| compound | space group | system | method | result |
|---|---|---|---|---|
| BaPt2P | I41/amd | +4.5% biaxial strain in the (110) plane | r2SCAN+SOC | density of states within about 0.2 eV of the Fermi level 0.317 states/eV per atom |
| Cr<sub>2</sub>PdSe<sub>6</sub> | P-31m | at p = 2 GPa | PBEsol | density of states within about 0.2 eV of the Fermi level 0.479 states/eV per atom; spin polarisation near the Fermi level 56.04 %; largest spin moment on one atom 2.446 μB |